First-principles data

Task: estimate the r2SCAN+rVV10 result for the thallium neptunium plutonium sulfide Tl2NpPu2S6 (space group C2/m, monoclinic).
Answer: calculated band gap 0.58 eV

Task: estimate the r²SCAN result for MgCu4 (space group I4/m).
Answer: ratio of absorption cross-section to particle volume for a small sphere suspended in water at wavelengths of 400 to 700 nm 31 μm²/μm³ and ratio of absorption cross-section to particle volume for a small sphere suspended in water at wavelengths of 700 to 1350 nm 0.95 μm²/μm³

Task: estimate the r²SCAN result for YPt2B2C (yttrium platinum borocarbide) (space group I4/mmm, tetragonal).
Answer: elastic shear modulus 89.3 GPa, Young's modulus E 236 GPa, lateral contraction ratio ν 0.32, mass density 11 g/cm^3, bulk modulus of elasticity 216 GPa and Ranganathan–Ostoja-Starzewski anisotropy index 0.82

Q: What does r²SCAN give for the yttrium rhodium germanide YRh4Ge2 (space group Pnma, orthorhombic)?
A: The plasma frequency is 2.07 eV, the square root of the mean-square Fermi velocity is 2.64 ×10⁵ m/s, the product of electrical resistivity ρ and carrier mean free path λ is 32.5 ×10⁻¹⁶ Ω m², the smallest principal plasma frequency is 1.57 eV, the plasma frequency along the direction where it is highest is 2.75 eV and the resistivity–mean free path product along the best axis is 18.7 ×10⁻¹⁶ Ω m².

Q: What does r2SCAN+rVV10 give for C8H12HgN2S2 (space group C2/c, monoclinic)?
A: The n(N 2p) per atom summed over filled states is 4.1, the VBM-referenced center of mass of the occupied N 2p partial DOS is -5.38 eV, the n(H 1s) per atom summed over filled states is 0.6, the VBM-referenced center of mass of the occupied H 1s partial DOS is -6.29 eV, the n(Hg 5d) per atom summed over filled states is 9.9 and the VBM-referenced center of mass of the occupied Hg 5d partial DOS is -6.03 eV.

Task: estimate the r²SCAN result for intermetallic FePt3 (space group I4/mmm, tetragonal).
Answer: Fermi-level DOS projected onto Fe 3d orbitals (per eV per Fe atom) 0.47 and Fermi-level DOS projected onto Pt 5d orbitals (per eV per Pt atom) 0.77

Task: estimate the HSE result for orthorhombic barium orthosilicate (space group Pnma, orthorhombic).
Answer: calculated minimum direct energy gap 6.42 eV and calculated band gap in the presence of spin-orbit coupling 6.42 eV

Q: What does r2SCAN+rVV10 give for PdN2O2 (space group R-3m, rhombohedral)?
A: The m_h* (ab plane) is 4.7 m_0 and the c-axis hole effective mass is 37 m_0.

Task: estimate the r²SCAN result for intermetallic SrTiPt2Al (space group I-4m2, tetragonal).
Answer: interband contribution to ε_2 at 3 eV 11 and interband contribution to ε_2 at 5 eV 7.8

Task: estimate the r²SCAN result for the lanthanum nickel rhodium germanide La3Ni2Rh2Ge4 (space group Immm, orthorhombic).
Answer: n(Rh 4d) per atom summed over filled states 8.4, centroid of the occupied Rh 4d PDOS (E_F = 0) -2.35 eV, n(Ge 4s) per atom summed over filled states 1.4, centroid of the occupied Ge 4s PDOS (E_F = 0) -8.92 eV, n(Ge 4p) per atom summed over filled states 2.9 and centroid of the occupied Ge 4p PDOS (E_F = 0) -2.97 eV

Q: What does r²SCAN give for intermetallic Ca5Pd4Zn (space group P4/mmm, tetragonal)?
A: The n(Pd 4d) per atom summed over filled states is 9.7, the centroid of the occupied Pd 4d PDOS (E_F = 0) is -2.70 eV, the n(Zn 3d) per atom summed over filled states is 10 and the centroid of the occupied Zn 3d PDOS (E_F = 0) is -7.36 eV.

Task: estimate the r²SCAN result for AgCd2AlS4 (space group I-42m).
Answer: electron effective mass m_n* (density of states) 0.21 m_0, effective density of states for electrons at T = 300 K 2.4e+18 per cm³, splitting between the lowest and second-lowest conduction bands 1.66 eV, m_h* 2.2 m_0, valence-band density-of-states effective mass 5.4 m_0 and valence-band effective DOS at 300 K 3.2e+20 per cm³